Calculated properties

Formula  Space group  Case  Method  Remark  Formation enthalpy [eV/atom]  expt.
GeBi2SeTe3  -  nanosheet  PET-MAD-S 1.6 (machine-learned potential)  doubtful: it includes the strain energy of another functional's geometry  -0.17  -
Pb3CdSe4  R-3m, rhombohedral  -  PBE  doubtful: it includes the strain energy of another functional's geometry  -0.53  -
WN  P63/mmc  -  PW91  -  -0.24  WN (phase not stated): formation enthalpy = -24 kJ/mol, or -0.124 eV/atom
Ta2SnPbS4  P-6m2, hexagonal  m/n superlattice, m = 2, n = 2  PBEsol  -  -0.95  -